Compound & Case & Method & Remark & Result \\
\hline
tetragonal (P42/nmc) HfO2 with Al on 9.38% of the cation sites and V on 9.38% of the cation sites & stress-free, one quasi-random Hf26Al3V3O64 cell & r2SCAN+rVV10 & this method missed its lab check; the tetragonal cell is distorted, and is tetragonal only on average & relative energy with respect to the ferroelectric Pca2_1 phase -38.4 meV per formula unit \\
Sn at the Σ9 (221)[1-10] symmetric tilt grain boundary in bcc Mo & substituting for Mo, 1.12 solute atoms per nm² & r2SCAN + Landauer transport & this method missed its lab check on pure metals' clean boundaries; may not be converged & added area-specific resistance vs. the undoped boundary -0.017 fΩ m²; areal resistance 0.877 fΩ m²; ⟨R⟩, average electron reflection probability 51.2 %; area-normalized Landauer conductance 0.5838 ×10¹⁵ S/m² \\